## an O vacancy with added F near the interface of amorphous HfO2 on amorphous In3GaZn2O8, 0.5 Å into the amorphous In3GaZn2O8 from interface 2
HSE06 results
remark: one site in one model; the defect moves or rebonds away from this site; a lower structure may be missing; not checked against measurements
binding energy (positive if bound) relative to interstitial F 5.4 Å into the amorphous In3GaZn2O8 (Fermi level at the VBM of amorphous In3GaZn2O8): -1.20 eV
binding energy (positive if bound) relative to interstitial F 5.4 Å into the amorphous In3GaZn2O8 (Fermi level at mid-gap of amorphous In3GaZn2O8): 1.06 eV
binding energy (positive if bound) relative to interstitial F 5.4 Å into the amorphous In3GaZn2O8 (Fermi level at the CBM of amorphous In3GaZn2O8): 1.59 eV